Computed values

PET-OMAD-S+D3(BJ) (machine-learned potential) predicts that InGa6P3As4 (space group R3m) ((0001)-plane biaxial strain: +3%, cell clamped out of plane) has an energy relative to the unstrained cell of 20.00 meV/atom and a mean in-plane stress, positive in tension of 4.643 GPa.

GLLB-SC predicts that AlGaTe2 (space group Cm) (+3% biaxial strain parallel to (001)) (remark: doubtful) has a mean electron effective mass of 0.14 electron masses.

PBEsol predicts that Nd2MnReSn2 (space group P-4m2) (under 3 GPa) (remark: doubtful) has a density of states within about 0.2 eV of the Fermi level of 2.422 states/eV per atom, a spin polarisation near the Fermi level of 67.67 % and a largest spin moment on one atom of 3.095 μB.

HSE06+D3(BJ) gives WMo3S4Te4 (space group P-6m2) a calculated band gap of 0.0 eV.

vdW-DF3-opt1 gives Ru2Al3Ga (space group C2) (remark: doubtful: the gap is so narrow that the bands may be crossed or inverted) a calculated smallest direct gap of 1.085 eV.

MS2 gives LiGeBiTe3 (space group P3m1) a hole mass (harmonic mean over directions) of 0.288 m_e.

HSE06 predicts that Co2CrGaO6 (space group R3) has an onset of strong absorption (10 per μm) of 2.947 eV, a reflectance at 589 nm of 29.99 %, a refractive index at 589 nm of 3.421, an extinction coefficient at 589 nm of 0.000, a refractive index at 193 nm of 2.076 and an extinction coefficient at 193 nm of 1.209.

r2SCAN-L predicts that Hf6PtSn (space group P-3) has a density of states within about 0.4 eV of the Fermi level of 0.842 states/eV per atom.

r2SCAN+D3(BJ) gives C4H6AuF6N2P (space group Pa-3) (-1% axial strain in the [110] direction) (remark: doubtful) a mean electron effective mass of 1.89 electron masses.

PBEsol gives TiPtGa (space group P63/mmc) a volume of 15 Å³ per atom.

r2SCAN gives HfTa4 (space group Fmmm) (cell parameters taken from TiTa4) a density of states within about 0.2 eV of the Fermi level of 1.328 states/eV per atom.

PBEsol gives Mg2Hg2ZnTe5 (space group I-4m2) an elastic Debye temperature of 162.2 K.